According to the learned potential PET-MAD (at r2SCAN's structures), Zr3Te2 [I4/mmm] has a MLIP formation energy of -0.835 eV atom⁻¹, a MLIP energy relative to the mixture of competing phases of other compositions of 50 meV per atom and a MLIP pressure at the DFT cell of 0.6 GPa.